Task: estimate the DFT (PBEsol) result for Ba1 Ir1 O4 Sr1 [#107] (remark: doubtful).
Answer: shortest Ba nearest-neighbour distance 2.508 Å and maximum first-shell Ba–neighbour separation r_max 2.832 Å

Task: estimate the DFT (PBEsol) result for Ba2SrTi3O9 [Cm].
Answer: shortest Ba nearest-neighbour distance 2.757 Å and maximum first-shell Ba–neighbour separation r_max 2.885 Å

Q: What does DFT (PBEsol) give for Ba3 Cd1 F8 [#6]?
A: The shortest Ba nearest-neighbour distance is 2.488 Å and the maximum first-shell Ba–neighbour separation r_max is 3.019 Å.

Task: estimate the DFT (PBEsol) result for Ba2 La1 Nb1 O6 [#12].
Answer: shortest Ba nearest-neighbour distance 2.689 Å and maximum first-shell Ba–neighbour separation r_max 2.810 Å

Q: What does DFT (PBEsol) give for Ba1 Bi2 Ca1 Ga2 [#10]?
A: The shortest Ba nearest-neighbour distance is 3.658 Å and the maximum first-shell Ba–neighbour separation r_max is 3.719 Å.